{"formula": "bare anatase TiO2(101)", "case": "reacted MoOCl4 (split into Cl3MoO (on O and Ti) and Cl (on Ti)), coverage 0.86 per nm²", "xc": "r2SCAN on r2SCAN+rVV10 geometries", "remark": "other products may be lower", "shift of the vacuum level by the adsorbate (relative to the adsorbate-free surface) [eV]": 0.49}